Crystal	Symmetry	System	Theory	Remark	Electron affinity [eV]
monoclinic ordered In$_{0.5}$Ga$_{0.25}$Al$_{0.25}$As (010) surface	Cm	8.3 Å thick film	DFT (PBEsol)	-	4.02
ordered Sb$_2$Se$_{1.5}$Te$_{0.75}$S$_{0.75}$	-	nanosheet	HSE06 hybrid DFT	doubtful	4.00
InSb$_3$Se$_3$TeS$_2$	-	nanosheet	DFT (PBEsol)	doubtful	4.69
elemental silicon (001) surface	-	H-terminated 9.5 Å slab	HSE06@PBE	-	3.51
rhombohedral ordered Sn$_{0.5}$Ge$_{0.5}$Se$_{0.5}$Te$_{0.5}$ (010) surface	R3m	6.3 Å thick film	DFT (PBEsol)	-	4.23
SnSi2Ge3	P3m1	(11-20) surface, 8.1 Å film, hydrogen-capped	r2SCAN meta-GGA	-	3.27
rhombohedral ordered In$_{0.5}$Al$_{0.5}$P$_{0.5}$Sb$_{0.5}$ (11$\bar{2}$0) surface	R3m	10.7 Å thick film	revTPSS	-	4.21
hexagonal KCaCO$_3$F (11$\bar{2}$0) surface	P$\bar{6}$m2	10.2 Å thick film	PBE+D3(BJ)	-	1.17
α-sodium ferrite (11$\bar{2}$0) surface	R$\bar{3}$m	9.2 Å thick film	r2SCAN meta-GGA	not the ground state	2.98
lautite (CuAsS)	-	(010) facet, 5.6 Å thick film	DFT (PBEsol)	-	4.08
hexagonal indium(II) sulfide	P6$_3$/mmc	nanosheet, number of layers: 1	optB86b-vdW	-	4.68
orthorhombic Cd$_2$HgF$_6$ (100) surface	Immm	7.7 Å thick film	DFT (PBEsol)	-	5.37